[RPBE] Al2 C2 Ca1 (110) (space group No. 10), 10.0 Å slab (remark: doubtful: it includes the strain energy of another functional's geometry): surface formation energy = 0.35 J/m²
[DFT (PBE)] C3 Hf2 Zr1 (space group No. 164), neutral zirconium monovacancy (V_Zr), 24-atom supercell, elemental reference states (remark: doubtful: it includes the strain energy of another functional's geometry): defect formation enthalpy ΔH_f = 9.16 eV
[GFN1-xTB (tight binding)] C1 Si7 (space group No. 215), neutral carbon interstitial (Cᵢ), 32-atom supercell: density of electronic states g(E) within roughly 0.4 eV on either side of the Fermi level = 0.161 states/eV per atom
[LAK] tetragonal Pt₃Al (space group No. 127), nickel replacing platinum (Ni_Pt) (site 1 of 3), sublattice concentration 1/24: density of electronic states g(E) within roughly 0.4 eV on either side of the Fermi level = 0.520 states/eV per atom